Calculated properties

niobium(III) nitride (NbN) (P-6m2), chlorine in an interstitial position, energetically most favorable site, Cl dislodges N and takes its place, 6 Nb and 9 N around Cl, host N moved off regular sites; r²SCAN; shortest Cl-Nb interatomic distance 2.38 angstrom; shortest Cl-N interatomic distance 2.94 angstrom; Cl offset from the closest perfect-lattice N position (a vacancy) 0.04 angstrom